1. amorphous InGaZnO4 (cooled at 3 K/ps), H atom (of a hydroxyl; nearest O at 0.991 and 1.74 Å; its O has Zn at 2.02 Å (which has 4 O), Ga at 2.16 Å (5 O), In at 2.32 Å (6 O)) at interstitial H (charge +1; as a hydroxyl; nearest metals Zn at 2.4 Å, Zn at 2.5 Å, In at 2.6 Å, Ga at 2.9 Å and In at 3.0 Å): HSE06 on r2SCAN geometries (remark: such values missed their lab check, which had only other elements; a learned potential made the glass; includes a lasting rearrangement of the glass) ²H quadrupole coupling C_Q (eQV_zz/h) 0.219 MHz, η_Q 0.05